DFT results

[r2SCAN shifted to the HSE06 gap] Al2(HPO3)3 [P63/m]: refractive index at 589 nm (across c) = 1.58, refractive index at 589 nm (along c) = 1.60
[r2SCAN shifted to the HSE06 gap] Na2PuAlH8 [P2/m, no. 10]: refractive index at 589 nm (at 6° from a) = 0.91, refractive index at 589 nm (along b) = 2.07, refractive index at 589 nm (nearly perpendicular to the ab plane) = 2.26
[r2SCAN+rVV10 shifted to the HSE06 gap] Tl5AuCl4 [I4/m, no. 87]: refractive index at 589 nm (across c) = 3.28, refractive index at 589 nm (along c) = 0.91
[r2SCAN shifted to the HSE06 gap] TlCuZrS3 [Cmcm, no. 63]: refractive index at 589 nm (along a) = 3.24, refractive index at 589 nm (along b) = 3.19, refractive index at 589 nm (along c) = 3.57